Calculated properties

## monoclinic ScVO2(SeO3)2 (P2_1/c, #14), Sc_i defect
r2SCAN with HSE06 band edges results
remark: further charges may be stable
zero-phonon transition energy for electron capture by the q = +3 defect: 2.01 eV

## triclinic C11H13BrN2O2S2 (P-1, #2)
r2SCAN+rVV10 shifted to the HSE06 gap results
Abbe no.: 5.7

## Pd2AuGe4 (R-3m)
DFT (r2SCAN) results
magnitude of the Au quadrupole coupling constant: 222 MHz
highest NQR transition frequency for Au: 111 MHz

## monoclinic CaGe4O9 (C2, #5), Ge_Ca defect
r2SCAN with HSE06 band edges results
zero-phonon transition energy for electron capture by the q = +2 defect: 3.20 eV
reorganization energy for electron capture by the q = +2 defect: 2.25 eV
mean phonon energy Eph for capture of an electron by the +2 charge state: 44 meV
classical barrier for nonradiative electron capture in the +2 charge state: 0.10 eV
emission peak energy for radiative electron capture in charge state +2: 0.94 eV
spectral width of the emission at room temperature (e⁻ capture, initial q = +2): 0.89 eV